Simulation summary

Crystal	Symmetry	Case	Functional	Remark	Result
SrCo2Ga5	Immm	(100) surface, 4.0 Å film	DFT-HSE06	-	DOS near E_F (about ±0.2 eV) 0.356 states/eV per atom
Li2MnO6Te	C2, No. 5	neutral H_i center, pure-element reservoirs, 30-atom supercell	DFT-HSE06	-	formation energy E_f -1.12 eV
Cu6MgO8	Fm-3m, No. 225	neutral V_Cu center, supercell size: 30 atoms	PBEsol+DMFT	-	largest long-lived d-shell local moment in the paramagnetic state 0.405 μ_B; largest instantaneous d-shell moment m_inst 0.883 μ_B
BaGaZn	P63/mmc, No. 194	neutral Zn_Ga center, supercell size: 24 atoms	r2SCAN+SOC	-	DOS near E_F (about ±0.4 eV) 0.769 states/eV per atom
Ca2H4Pd	I4/mmm, No. 139	(100) surface, 3.5 Å slab	HSEsol	-	ionisation energy 4.75 eV
Ni12Zr	C2/m, No. 12	Au_Ni center (12-fold site), site fraction 1/24	DFT-r2SCAN	-	DOS near E_F (about ±0.4 eV) 1.173 states/eV per atom; spin polarization near the Fermi level -62.34 %; total magnetization of the cell 11.51 μ_B; highest spin magnetic moment among all atomic sites 0.658 μ_B
AuIn3Pd12	P4/mmm, No. 123	neutral V_In center (site 1 of 2), pure-element reservoirs, 32-atom supercell	DFT-r2SCAN	-	formation energy E_f 3.41 eV
Hf3N4	R-3m	(10-11) surface, 14.6 Å film	r2SCAN+SOC	doubtful: it includes the strain energy of another functional's geometry	surface formation energy 1.01 J/m^2